Computed values

PBEsol gives a Co_Rh center in orthorhombic La-Rh-In compound LaRhIn2 [Cmcm] (on 1 of 8 sublattice sites) a density of states within about 0.4 eV of the Fermi energy of 0.484 states/eV per atom.
HSE06 gives monoclinic Pd-Au-In compound Pd2Au4In3(001) surface [C2/c] (5.1 Å thick film) an E_vac − E_F of 4.5 eV.
SevenNet-l3i5 (machine-learned potential) predicts that hexagonal Nb-V-Ni compound NbVNi6 [P-6m2] has a shear sound speed (polycrystalline) of 2.444 km/s and an elastic-constant Debye temperature T_D of 362.4 K.
r2SCAN gives tetragonal Fe-Pt-Cu compound FePtCu2(110) surface [P4mm] (7.6 Å thick film) a density of states within about 0.2 eV of the Fermi energy of 0.609 states/eV per atom, a spin polarisation in the vicinity of the Fermi level of -43.19 % and a largest single-site spin moment (m_max) of 3.239 μB.